Calculated properties

Task: estimate the HSE06 result for V_O defect in the interface region of a-Y2O3 on a-SiO2 (interface 1, depth 1.3 Å into a-Y2O3, 4 yttrium neighbors) (remark: one site in one model; the glass itself may hold the carrier; this method missed its lab check).
Answer: Franck–Condon (vertical) transition level from charge +1 to 0, above Ev of a-Y2O3 5.09 eV, reorganisation energy released in charge state 0 after vertical charge transition from +1 0.89 eV, Franck–Condon (vertical) transition level from charge 0 to +1, above Ev of a-Y2O3 3.13 eV, reorganisation energy released in charge state +1 after vertical charge transition from 0 1.07 eV and ΔQ (+1/0) 4.2 amu^½ Å